DFT results

Task: estimate the DFT (PBEsol) result for anatase TiO2 with scandium replacing 3 of the titanium atoms and 1 scandium interstitial in every 16 formula units (lowest arrangement found, stress-free, space group P1, the ideal anatase cell's axes a ≤ b, single domain at 0 K and fixed strain) (remark: the same calculation in r2SCAN+rVV10 missed its lab check; the cell is polar, so this may be a frozen ferroelectric's response).
Answer: lowest principal static permittivity 22.8, middle principal static permittivity 70.4 and highest principal static permittivity 71.3

Task: estimate the DD-r2SCAN result for interstitial Ga in wurtzite GaN [P63mc] (net spin 1 μB at charge +2 and 0 μB at charge +1) (remark: one vibration describes it poorly; such barriers missed their lab check, and real ones can be far lower).
Answer: classical capture barrier from the configuration-coordinate curves (electron capture at charge +2) 0.23 eV, Marcus capture barrier (electron capture at charge +2) 0.04 eV, classical capture barrier from the configuration-coordinate curves (hole capture at charge +1) 0.84 eV and Marcus capture barrier (hole capture at charge +1) 0.42 eV

Q: What does r2SCAN+rVV10 give for silicon-doped Hf0.5Zr0.5O2 in the polar Pca2_1 phase, Si on 6.25% of cation sites ((111) film at -2% biaxial strain, one quasi-random Hf15Zr15Si2O64 cell) (remark: not checked against measurements)?
A: The lattice constant a is 5.262 Å, the lattice constant b is 4.975 Å and the lattice constant c is 5.011 Å.

Q: What does DLPNO-CCSD(T)/CBS//B3LYP-D4 plus ωB97M-V/SMD solvation with no outer waters and a literature proton hydration energy give for the aqueous equilibrium [NbO(OH)3(H2O)2] + HSO4⁻ + H⁺ ⇌ [Nb(SO4)(OH)3(H2O)2] + H2O (ligand, in any protonation state: sulfate) (remark: not checked against measurements, and ωB97M-V/SMD's mean absolute error on binding constants is 8.1 log units)?
A: The log10 of the equilibrium constant at 25 °C is -1.5.